Simulation summary

r2SCAN meta-GGA gives a pair of substitutional silicon (replacing copper) and interstitial carbon atoms in tetragonal copper dialuminide in #140 (θ-phase, 96 lattice sites per supercell, pair distance 5.62 Å, sharing no host neighbours, C sitting next to 4 Al atoms) a relaxation volume change ΔV_rel on pairing of 0.0 Å³, a maximum host-atom displacement of 0.18 Å, a Bader charge on Si of -2.07 e, a minimum Si-Cu distance of 2.34 Å, an offset Δr(Si) from the lattice site of 0.01 Å and a Bader charge on C of -2.61 e.